Calculated properties

fluorinated (-111)-oriented surface of monoclinic-phase HfO2 with fluorine at 18.3 atoms per square nanometre, one impact of a neutral 5 eV F atom, θ = 0°, impact point 0.1 Å from the uppermost Hf atom, impact parameter 0.54 Å to an F at +1.8 Å and 0.10 Å to an Hf at 0 Å relative to the top, Ts = 0 K by DFT-r2SCAN (remark: not checked against measurements; one trajectory, not a mean) -> lasting ΔE: relaxed slab with F and whatever it lost, at rest, minus pristine slab and free F -0.92 eV
surface obtained by adding 13.5 F atoms per nm² to pristine Si(100) with tilted dimers in p(2×2) order, one impact of a neutral 25 eV He atom, normal incidence, impact parameter 0.72 Å to F (1.0 Å above the top) and 1.81 Å to Si (0.2 Å below the top), slab at 0 K by PBEsol on r²SCAN geometries (remark: not checked against measurements; one trajectory, not a mean; too near zero to tell its sign) -> residual energy change ΔE (relaxed slab and departed species at rest minus unperturbed slab and free projectile) 0.15 eV